Computed values

InSnPS in P3m1, No. 156 was studied in r2SCAN+rVV10, where its hole effective mass in the heaviest direction equals 1.51 m_0, its vertical energy spacing from the valence band edge to the next band below equals 0.82 eV, its minimum CB to CB+1 separation ΔE<sub>min</sub> around the CBM equals 1.50 eV, its closest approach in energy of the top valence band to the next lower band around the VBM equals 0.62 eV and its average effective mass of the heavier carrier equals 0.37 m_0.
Within r2SCAN+rVV10, Sr<sub>2</sub>GaNbO<sub>6</sub> in R-3, No. 148 is found to have a hole effective mass in the heaviest direction of 2.11 m_0, a vertical energy spacing from the valence band edge to the next band below of 0.47 eV, a minimum CB to CB+1 separation ΔE<sub>min</sub> around the CBM of 0.00 eV, a closest approach in energy of the top valence band to the next lower band around the VBM of 0.00 eV, an energy of the lowest opposite-spin conduction state above the conduction band minimum of 0.00 eV and a magnitude of the exchange splitting of the valence band edge of 0.00 eV.
Within r2SCAN, NaTlO<sub>2</sub> in R-3m, No. 166 is found to have a hole effective mass in the heaviest direction of 8.34 m_0, a vertical energy spacing from the valence band edge to the next band below of 0.00 eV, a minimum CB to CB+1 separation ΔE<sub>min</sub> around the CBM of 4.69 eV and a closest approach in energy of the top valence band to the next lower band around the VBM of 0.00 eV.
Within r2SCAN, AgP<sub>8</sub>I in P2<sub>1</sub>/m, No. 11 (remark: or more) is found to have a hole effective mass in the heaviest direction of 50 m_0.